Simulation summary

## TaV8Mo (space group C2/m)
MACE-MPA-0 (machine-learned potential) results
aggregate shear-wave velocity V$_{S}$: 2.200 km/s
Debye temperature Θ$_{D}$ from the average sound velocity: 306.6 K

## Ag1 Cu3 Zn4 (space group P4/mmm), Cu-site Ga (Ga$_{\mathrm{Cu}}$) (site 3 of 3), site fraction 1/12
r2SCAN results
remark: doubtful: the k-mesh, or the interpolation on it, may be too coarse
cell parameter a: 3.835 Å
unit cell dimension c: 7.285 Å

## Cu1 Mg1 Pd1 Zr1 (space group F$\bar{4}$3m), (110) slab, slab thickness = 6.8 Å
HSE06 results
calculated energy gap: 0.00 eV

## Ba2 Cu1 O3 (space group Immm)
HSE06 results
density of states N(E) averaged over approximately E$_{F}$ ± 0.4 eV: 0.090 states/eV per atom

## pyrite-type GeN$_{2}$, Ge-site Au (Au$_{\mathrm{Ge}}$), site fraction 1/8
CAM-B3LYP results
remark: doubtful: the run may have ended in a false, metastable or unconverged electronic or spin state
calculated widest DOS gap near the Fermi level E$_{F}$: 2.092 eV
calculated E$_{LUMO}$ − E$_{HOMO}$: 0.000 eV
cell spin magnetic moment: 0.250 Bohr magnetons
largest atomic spin magnetic moment: 0.112 Bohr magnetons

## Mo1 S6 Te2 W2 Zr1 (space group Imm2)
r²SCAN+D3(BJ) results
calculated energy gap: 0.00 eV

## ScRhAu2 (space group I4/mmm), (100) surface, 3.9 Å film
HSE06 results
remark: doubtful: it includes the strain energy of another functional's geometry
E$_{surf}$: 1.47 J m-2

## Pb3 S2 Se3 Sn2 (space group R3m)
vdW-DF3-opt1 results
calculated E$_{LUMO}$ − E$_{HOMO}$: 0.179 eV

## MoPt3 (space group Pmmm), (110) surface, 4.5 Å film
PBEsol results
density of states N(E) averaged over approximately E$_{F}$ ± 0.2 eV: 0.957 states/eV per atom

## Ba4 S1 Si2 Te7 (space group Pm)
PBEsol results
remark: doubtful
hole effective mass m$_{h}$* harmonically averaged over directions: 0.960 m_0

## Al1 As2 Ga1 In4 Sb4 (space group C222)
HSE06 results
calculated energy gap: 0.00 eV

## Ir2 Mg3 Y3 Zn1 (space group P31m), Y-site La (La$_{\mathrm{Y}}$), site fraction 1/9
HSE06 results
density of states N(E) averaged over approximately E$_{F}$ ± 0.4 eV: 0.532 states/eV per atom